DFT results

Within HISS, V_O–F complex near the a-Al₂O₃/a-SiO₂ interface (depth in a-SiO₂ = 1.7 Å, relative to interface 1) (remark: one site in one model; one charge is only metastable; the same calculation in HSE06 missed its lab check) is found to have a transition level above valence band of amorphous Al2O3 (+1/0) of 6.89 eV.
Within HSE06, a Si vacancy near the Al₂O₃/4H-SiC(0001) interface (z = 5.9 Å on the 4H-SiC side of interface 1 (Si-face (0001) 4H-SiC against Al₂O₃), bonded to 4 C atoms) (remark: one site in one model; this method missed its lab check) is found to have a transition level above valence band of amorphous Al2O3 (-2/-3) of 4.20 eV and a transition level below conduction band of amorphous Al2O3 (-2/-3) of 1.24 eV.